Calculated properties

According to HSE06 with PBE spin-orbit shift and PBE potential alignment, the SiGe-on-Ge₇Sn heterostructure at a strain of −2%, containing Si–Si pairs (remark: positive if it keeps its carrier in the second material) has a VBO of 0.417 eV and a conduction band edge offset of 0.106 eV.
At the VASP (LAK) level, the In₄PAs₃/AlGaSb₂ heterostructure with an anion-first interface and +0.6% strain in AlGaSb₂ (remark: positive if it keeps its carrier in the second material) shows a VBO of 0.386 eV and a conduction band edge offset of -0.549 eV.
According to VASP (PBE), the GaInPSb/InAs heterostructure with a cation-first interface and −0.5% strain in InAs (remark: positive if it keeps its carrier in the second material) has a VBO of -0.304 eV and a conduction band edge offset of 0.324 eV.
At the DFT code (PBE) level, AlGaIn2As4 on AlGaAsSb at +0.7% strain, cation first (remark: positive if it keeps its carrier in the second material) shows a VBO of 0.247 eV and a conduction band edge offset of -0.292 eV.
At the DFT code (PBE) level, the AlGaP₂/SiGe heterostructure with a cation-first interface and −2% strain in SiGe (remark: positive if it keeps its carrier in the second material) shows a VBO of 1.33 eV and a conduction band edge offset of 0.0242 eV.
According to HSE06 with PBE spin-orbit shift and PBE potential alignment, the CdS/Ga₃InAs₄ heterostructure with an anion-first interface and +0.8% strain in Ga₃InAs₄ (remark: positive if it keeps its carrier in the second material) has a VBO of 1.06 eV and a conduction band edge offset of 0.331 eV.
According to HSE06 with PBE spin-orbit shift and PBE potential alignment, the Al₃InAsSb₃/Ga₃InSb₄ heterostructure with a cation-first interface and +0% strain in Ga₃InSb₄ (remark: positive if it keeps its carrier in the second material) has a VBO of 0.371 eV and a conduction band edge offset of 0.241 eV.
At the HSE06 with PBE spin-orbit shift and PBE potential alignment level, Al2Ga2PAs3 on GaAs at +0% strain, cation first (remark: positive if it keeps its carrier in the second material) shows a VBO of 0.332 eV and a conduction band edge offset of 0.235 eV.
According to VASP (LAK), the Al₃InAs₄/Ge₇Sn heterostructure with an anion-first interface and +0.2% strain in Ge₇Sn (remark: positive if it keeps its carrier in the second material) has a VBO of 0.807 eV and a conduction band edge offset of 1.18 eV.
According to HSE06 with PBE spin-orbit shift and PBE potential alignment, the AlSb/Ge₅Sn₃ heterostructure with a cation-first interface and +0.3% strain in Ge₅Sn₃ (remark: positive if it keeps its carrier in the second material) has a VBO of 0.828 eV and a conduction band edge offset of 1.06 eV.
At the DFT code (r²SCAN) level, AlIn3As2Sb2 on InAs at +0.25% strain, cation first (remark: positive if it keeps its carrier in the second material) shows a VBO of -0.275 eV and a conduction band edge offset of 0.488 eV.
At the DFT code (PBE) level, the AlGaPAs/SiGe₃ heterostructure with a cation-first interface and −1.2% strain in SiGe₃ (remark: positive if it keeps its carrier in the second material) shows a VBO of 1.13 eV and a conduction band edge offset of -0.0637 eV.
At the DFT code (LDA) level, the AlInAs₂/GaInSb₂ heterostructure with a cation-first interface and +0% strain in GaInSb₂ (remark: positive if it keeps its carrier in the second material) shows a VBO of 0.362 eV and a conduction band edge offset of -0.0235 eV.
At the DFT code (r²SCAN) level, the Al₄AsSb₃/GaIn₃As₄ heterostructure with a cation-first interface and −1% strain in GaIn₃As₄ (remark: positive if it keeps its carrier in the second material) shows a VBO of -0.243 eV and a conduction band edge offset of 1.00 eV.
According to VASP (PBE), the GaIn₃P₂As₂/AlGaAsSb heterostructure with a cation-first interface and −0.9% strain in AlGaAsSb (remark: positive if it keeps its carrier in the second material) has a VBO of 0.330 eV and a conduction band edge offset of -0.320 eV.
According to our DFT code (r²SCAN), the GaInAsSb/InAs heterostructure with a cation-first interface and +0.6% strain in InAs (remark: positive if it keeps its carrier in the second material) has a VBO of -0.351 eV and a conduction band edge offset of 0.131 eV.